[r2SCAN meta-GGA] Th2Zn17-type Y2Co17, (10-10) surface plane: surface energy = 2.23 J/m2
[r2SCAN meta-GGA] orthorhombic YRhZn2 in Cmcm, no. 63, (170) surface plane: surface energy = 1.26 J/m2
[r2SCAN meta-GGA] monoclinic Ca2TaMoO6 in P21/m, no. 11, (10-1) surface plane: surface energy = 1.38 J/m2
[r2SCAN+rVV10] chalcopyrite BeGeAs2, (110) surface plane: surface energy = 1.07 J/m2